Calculated properties

r2SCAN run on Hf1 In1 Pd1 Pt1 (space group F-43m, cubic) finished: occupation n_5s per In atom = 1.1, occupied In 5s band center relative to the Fermi level = -6.81 eV, occupation n_5p per In atom = 2.4, occupied In 5p band center relative to the Fermi level = -3.67 eV
r2SCAN run on Au1 Cu3 Y2 (space group Imm2, orthorhombic) finished: occupation n_4d per Y atom = 2.1, occupied Y 4d band center relative to the Fermi level = -2.49 eV, occupation n_3d per Cu atom = 9.7, occupied Cu 3d band center relative to the Fermi level = -3.25 eV, occupation n_5d per Au atom = 9.6, occupied Au 5d band center relative to the Fermi level = -5.34 eV
r2SCAN run on B4 In1 Ir4 (space group P42/n, tetragonal) finished: occupation n_2p per B atom = 2.5, occupied B 2p band center relative to the Fermi level = -5.64 eV
r2SCAN run on Ga4 Rh5 Zn1 (space group P4/mmm, tetragonal) finished: occupation n_4d per Rh atom = 8.5, occupied Rh 4d band center relative to the Fermi level = -2.97 eV, occupation n_3d per Zn atom = 10, occupied Zn 3d band center relative to the Fermi level = -7.25 eV, occupation n_4s per Ga atom = 1.0, occupied Ga 4s band center relative to the Fermi level = -8.14 eV
r2SCAN run on Ge1 Pd2 Si1 Y1 (space group P4/nmm, tetragonal) finished: occupation n_4p per Ge atom = 2.8, occupied Ge 4p band center relative to the Fermi level = -3.68 eV, occupation n_3p per Si atom = 2.9, occupied Si 3p band center relative to the Fermi level = -3.50 eV
r2SCAN run on Hf1 Pd1 Ti2 (space group P4mm, tetragonal) finished: occupation n_5d per Hf atom = 3.1, occupied Hf 5d band center relative to the Fermi level = -1.83 eV, occupation n_3d per Ti atom = 2.9, occupied Ti 3d band center relative to the Fermi level = -1.18 eV, occupation n_4d per Pd atom = 9.2, occupied Pd 4d band center relative to the Fermi level = -4.05 eV
r2SCAN+rVV10 run on Ba1 Eu1 Te3 Zn1 (space group Cmcm, orthorhombic) finished: occupation n_5p per Ba atom = 6.0, occupied Ba 5p band center relative to the Fermi level = -14.69 eV, occupation n_5d per Eu atom = 1.6, occupation n_4f per Eu atom = 6.9, occupied Eu 4f band center relative to the Fermi level = -0.16 eV, occupation n_3d per Zn atom = 10
r2SCAN run on F5 Pd1 Zn1 (space group C2/c, monoclinic) finished: occupation n_3d per Zn atom = 9.9, occupied Zn 3d band centre relative to the VBM = -4.43 eV, occupation n_4d per Pd atom = 7.9, occupied Pd 4d band centre relative to the VBM = -2.84 eV, occupation n_2p per F atom = 5.6, occupied F 2p band centre relative to the VBM = -3.98 eV